Simulation summary

According to transition-state theory on r2SCAN+rVV10, the reaction [C4H7O]* + MoOCl4 → Cl* + [C4H7O]MoOCl3* at a full inhibitor layer of butanal (bound by butanal → C4H7O* + ½ H2; 5.6 per nm²) on clean TiN (100) facet (at a gas pressure of 10 Pa, in a 1.78 nm² simulation cell) (remark: not checked against measurements; each molecule is taken to wait as the bound ion; no saddle was found; the adsorbed precursor is ionized, so this holds only at about one per cell; the product can fall back, so it assumes a further step that takes 1 s; the products lie above the transition state; with estimated vibrations) has a log10 of the net turnover frequency in s⁻¹ at 250 °C, neglecting competing reactions of -5.9, a log10 of the net turnover frequency in s⁻¹ at 400 °C, neglecting competing reactions of -6.0 and a log10 of the net turnover frequency in s⁻¹ at 550 °C, neglecting competing reactions of -7.6.
At the CCSD(T)//ωB97X-D3(BJ) level, CH2NH2⁻ production from H2NCH2CH2NH2 by gas-phase dissociative attachment (neutral fragment CH2NH2) (parent molecule: ethylenediamine) (remark: not checked against measurements) shows an Eth (thermochemical, 0 K) of 3.73 eV.
According to PBE0-D3(BJ)//ωB97X-D3(BJ), the splitting of a free Te(CF3)Cl molecule into neutral Te(CF3) and Cl fragments (remark: not checked against measurements) has a bond dissociation energy at 0 K of 2.59 eV.
According to PBEsol, As_Si at the (111) twin boundary of MnP-type NiSi (one solute per 1.14 nm² of boundary area) (remark: not checked against measurements) has a segregation energy at the most stable site, relative to a substitutional site in bulk NiSi (negative = favorable segregation) of -0.27 eV.
At the PBE0-D3(BJ)//ωB97X-D3(BJ) level, gaseous SnF3I (name: trifluoroiodotin) (remark: not checked against measurements; probably a little low, as the bonds to iodine come out too short) shows an electron affinity (vertical) of 1.56 eV and a vertical detachment energy of the anion of 3.68 eV.
According to r2SCAN, an O atom (bonded to 3 In; 3.18 Å from the defect) at an O vacancy holding one H (charge -1; as H on metal; the missing O was bonded to 3 In and 1 Zn; nearest metals In at 1.7 Å, In at 2.0 Å, In at 2.3 Å, In at 3.5 Å and In at 3.9 Å) in In-Ga-Zn oxide (amorphous, 10:1:1 metal atomic ratio) (remark: not checked against measurements; a learned potential made the glass; it may ionize in a larger cell; metals trap two of the electrons, and in HSE06 such forms are almost never as stable as charge +1; without the cell's charged background, about 0.2 eV higher per unit of positive charge; with the core hole its sign may differ) has an O 1s binding energy shift without final-state effects, relative to the O average in the defect-free film of -0.81 eV and an initial-state chemical shift of the O 1s XPS binding energy from the same atom's defect-free value of 0.00 eV.
According to r2SCAN, an O atom (bonded to 2 In and 1 Ga at 1.82 to 2.12 Å) in InGaZnO4 in the amorphous phase (defect-free, melt-quenched sample 1) (remark: such values missed their lab check; a learned potential made the glass) has a ¹⁷O C_Q of 3.97 MHz and a quadrupolar asymmetry of 0.28.
At the RPBE//r2SCAN+rVV10 level, the etch step *WBr + *Br → WBr2(g) (the W is an adatom, and takes Br from the terrace) on W(110) whose terrace holds 0.9 Br atoms per nm² (1.13 nm² slab cell) (remark: not checked against measurements; the initial surface has a lower form) shows a ΔE_rxn before desorption of the products of -0.29 eV.
At the r2SCAN+rVV10 level, the reaction [CH2S]H* + RuO4 → [CH2S]ORuO2(OH)* at a full inhibitor layer of methanethiol (bound by MeSH → CH3S* + ½ H2; 6.1 per nm²) on clean (111) facet of Cu (in-plane cell area 1.48 nm²) (remark: not checked against measurements) shows a transition-state level, with the zero of energy at the separated reactants of 0.04 eV and a ΔE, separated reactants → adsorbed products of -1.58 eV.
At the r2SCAN+rVV10 level, a slab model of the monoclinic ZrO2 (110) surface (P21/c, free-standing, 8 cation layers) (lateral cell dimensions optimized, as-cut areas used, no adsorbates) (remark: not checked against measurements) shows a vertical distance from cation layer 1 to cation layer 2, counted from the surface and averaged over the upper and lower faces of 1.248 Å, a vertical distance from cation layer 2 to cation layer 3, counted from the surface and averaged over the upper and lower faces of 2.282 Å, a vertical distance from cation layer 3 to cation layer 4, counted from the surface and averaged over the upper and lower faces of 1.437 Å and a vertical distance from cation layer 4 to cation layer 5, counted from the surface and averaged over the upper and lower faces of 2.186 Å.
At the r2SCAN+rVV10 level, sulfur atom adsorbed on an amorphous Al2O3 film surface with 7.2 × 10¹⁴ OH/cm² (0.90/nm² coverage) (remark: not checked against measurements; one small patch, and a learned potential made the glass; the surface is metastable, as it has a lower form; at best metastable, as a reacted form is lower in r2SCAN+rVV10) shows a binding energy to the surface (negative if bound) of -1.55 eV.
According to r2SCAN+rVV10, K on free-standing divacancy graphene (in its adsorbed configuration) has an atoms-in-molecules (AIM) charge on K of 0.89 e, a site-projected moment of K (Hirshfeld scheme) of 0.00 μ_B, a total spin magnetic moment of 0 μ_B and a closest K–C distance of 2.92 Å.
At the r2SCAN level, polar orthorhombic (Pca21) Hf0.5Zr0.5O2 with Ce on 12.5% of the cation sites ((001) film at +2% biaxial strain, one quasi-random Hf14Zr14Ce4O64 cell, single domain, axis 1 the long one and 3 along the polarization as counted from fluorite) (remark: not checked against measurements) shows a C44 of 78 GPa, a C55 of 50 GPa and a C66 of 86 GPa.
According to r2SCAN+rVV10, tricarbonyl(cycloheptatriene)molybdenum adsorbed on a full inhibitor layer of (dimethylamino)trimethylsilane (bound by SiMe3(NMe2) + H* → SiC3H9* + C2H7N; 2.8 per nm²), less one molecule per cell, on amorphous SiO2 surface bearing 4.1 OH groups per nm² (in-plane cell area 1.45 nm²) (remark: not checked against measurements; one patch of a glass that a learned potential made; the slab has a lower form) has an adsorption energy of the intact molecule, negative when bound of -0.76 eV.
According to r2SCAN+rVV10, B3-type AlN with Ga at 83.3% cation-site occupancy (no applied stress, one SQS realization with cell contents Ga40Al8N48) has an a-axis lattice parameter of 4.468 Å.
At the r2SCAN + T-matrix and Boltzmann transport level, an As_Al center in AlSb (aluminium antimonide) (charge-neutral) (remark: this method missed its lab check) shows a defect density required to reduce the lattice thermal conductivity by 10% at 300 K of 2.7e+18 cm^-3 and a defect density required to reduce the lattice thermal conductivity by 50% at 300 K of 4e+19 cm^-3.